Simulation summary

crystal; system; theory; remark; core-level Ti 2p binding-energy shift (relative to Ti on In's site at charge +1) [eV]; initial-state part of the Ti 2p shift (relative to Ti on In's site at charge +1) [eV]; final-state (screening) part of the Ti 2p shift (relative to Ti on In's site at charge +1) [eV]
c-In2O3; Zn_In-Ti_In associate, charge 0, on the In site with 6 O at 2.18 Å and the In site with 6 O at 2.13 to 2.23 Å, atom: Ti with 6 O at 1.86 to 2.14 Å, part of the defect; r2SCAN ΔSCF; such values missed their lab check, which had only other elements; -0.46; -0.51; 0.05